Computed values

formula, space group, case, theory, remark, result
triclinic CuPtF6, P-1, -, r2SCAN+U, the magnetic order is undecided, site magnetic moment (max.) 0.82 μB; magnetisation μ_0M 0.12 T; energy change from FM to the most stable non-FM ordering 0.0 meV per magnetic atom
FeRh3Al4, P4/mmm, -, r2SCAN, -, enthalpy of formation -0.92 eV atom⁻¹
monoclinic SnIrTe, P21/c, -, r2SCAN+rVV10, -, enthalpy of formation -0.41 eV atom⁻¹
monoclinic Na2FeAlSi4O12(11-1) surface, C2, -, r2SCAN+U, -, γ_surf 1.26 J m⁻²
RbNaS, P4/nmm, -, HSE06, -, computed energy gap 3.47 eV
hexagonal Sc3InN2, P63/mmc, -, r2SCAN, -, V/N 15.1 Å^3/atom
orthorhombic Na2AuP, Cmcm, -, r2SCAN, -, bulk modulus B_0 36 GPa
tetragonal SrPd2Zn2, I4/mmm, -, r2SCAN, -, volumetric mass density 7.19 g/cm^3; decomposition energy (negative if stable) 50 meV atom⁻¹; cohesive energy E_c 3.15 eV atom⁻¹; density of states at the Fermi level 0.31 per eV per atom
orthorhombic Y2MgIr2, Immm, -, r2SCAN, -, root mean square Fermi velocity 4.68 10⁵ m/s
Cs2K2Cd3O5, P-1, -, HSE06, -, computed energy gap 2.56 eV
tetragonal MgBeSn2P4, I-4, "temperature: 600, bands: hse06, doping: 19", "Boltzmann transport at a constant relaxation time (r2SCAN's bands fitted to HSE06's, with spin-orbit coupling)", -, "CRTA Seebeck coefficient α at 600 K for 10¹⁹ cm⁻³ electron doping -414 μV/K; electron conductivity effective mass at 600 K and a carrier concentration of 10¹⁹ cm⁻³ 0.42 mₑ; N_v*K* for 10¹⁹ electrons/cm³ at T = 600 K 5.1; (S²σ)_max for electron doping (CRTA, τ = 10 fs, T = 600 K) 56.7 μW/(cm K²); best-axis power factor S²σ at optimal electron doping at 600 K for a relaxation time of 10 fs 77.2 μW/(cm K²); ratio of the maximum n-type power factor along the best axis to the worst-axis power factor at the same carrier concentration and 600 K 4.9"
rhombohedral Tm2RuZn3, R-3m, -, r2SCAN, -, volumetric mass density 10.05 g/cm^3; decomposition energy (negative if stable) -2 meV atom⁻¹; density of states at the Fermi level 0.48 per eV per atom